Formula & Symmetry & Case & Theory & Remark & Result & measured \\
\hline
NaEu(C2O4)(SO3)·3H2O & #2 & (01-1) surface plane, outermost layer a half layer of H, subsurface H, from the bulk band edges & r2SCAN+rVV10 & - & ionization potential 6.29 eV & - \\
chalcopyrite BeSiN2 & #122 & vacancy on the Be sublattice & r2SCAN with HSE06 band edges & - & emission width at 300 K (electron capture at charge -1) 0.67 eV & - \\
corundum-type Mg4Ta2O9 & - & (10-10) surface plane, outermost layer Mg2O2, subsurface O & r²SCAN & - & calculated gap at face 4.63 eV & - \\
Sr3Al4O9 & P-1 & neutral O vacancy, site 2i at 0.03 0.81 0.37, O-rich & r²SCAN & - & unrelaxed formation energy 6.56 eV; change of net moment 0.0 μB & - \\
Ta2PdS6 & #12 & vacancy on the Ta sublattice & r2SCAN+rVV10 with HSE06 band edges & - & transition level above valence band (+1/0) 0.12 eV; transition level below conduction band (+1/0) 0.18 eV; transition level above valence band (0/-1) 0.14 eV; transition level below conduction band (0/-1) 0.16 eV & - \\
wurtzite GaN & P63mc & Cd on Ga's site next to Mg on Ga's site & r²SCAN & - & binding energy (positive if they attract) (Cd_Ga(0) + Mg_Ga(-1) → Cd_Ga–Mg_Ga(-1)) 0.03 eV; binding energy (positive if they attract) (Cd_Ga(-1) + Mg_Ga(-1) → Cd_Ga–Mg_Ga(-2)) -0.49 eV & - \\
ZnS & P3m1 & (10-10) surface, ending in ZnS (out of Zn3S3) over Zn2S2, from the bulk band edges & r²SCAN & - & ionization potential 6.37 eV & ZnS (phase not stated): ionisation energy 7.5 eV \\
Cd7ZnTe8 & F-43m & Te vacancy, site 16e at 0.38 0.38 0.38 & HSE06 & further charges may be stable & transition level above valence band (+2/0) 0.95 eV; transition level below conduction band (+2/0) 0.66 eV & - \\
β-Mo2N & - & isolated Si solute atom & r²SCAN & it replaces Mo & heat of solution at saturation 2.48 eV; change of volume -1.7 Å³ per solute atom & - \\
C2H8Cl2CuN4 & #15 & (001) surface plane, outermost layer H (out of H3N), subsurface a half layer of H, a half layer of C2H4, a half layer of H, CN, Cl, H2N (out of H3N) and HN, from the bulk band edges & r2SCAN+rVV10 & - & ionization potential 5.66 eV & - \\
cubic Laves phase HfNi2 & - & (111) surface plane, outermost layer Hf, subsurface Ni and, on the other side, outermost layer 3 Ni, subsurface Hf & r²SCAN & - & mean surface energy 2.34 J/m²; mean tensile surface stress averaged over directions 1.6 N/m & - \\
MgZnCoF6 & #163 & (10-10) surface plane, outermost layer ZnF2 (out of ZnCoF4), subsurface CoF2 (out of ZnCoF4) and Mg2F4, from the bulk band edges & HSE06 & - & electron affinity 1.99 eV & - \\
Mn3Cl7F & #8 & - & r2SCAN+U+rVV10 & - & site moments (F) 0.11 μB & - \\
YWB4 & #55 & (211) surface plane, outermost layer YWB4, subsurface YWB4, from the bulk band edges & HSE06 & - & electron affinity 4.00 eV & - \\
beta-Si3N4 & - & Ge replacing Si next to a vacancy on the N sublattice & HSE06 & - & transition level above valence band (+3/+1) 0.16 eV; transition level below conduction band (+3/+1) 5.62 eV; transition level above valence band (+1/0) 2.71 eV; transition level below conduction band (+1/0) 3.07 eV; transition level above valence band (0/-1) 2.97 eV; transition level below conduction band (0/-1) 2.81 eV & - \\
Ga2Te3 & #9 & antisite Te on the Ga sublattice, 4a site at (0.03, 0.25, 0.5) & DD-RSH-CAM & - & transition level above valence band (0/-1) 0.48 eV; transition level below conduction band (0/-1) 1.01 eV; transition level above valence band (-1/-2) 1.36 eV; transition level below conduction band (-1/-2) 0.13 eV; transition level above valence band (-2/-3) 1.37 eV; transition level below conduction band (-2/-3) 0.12 eV & - \\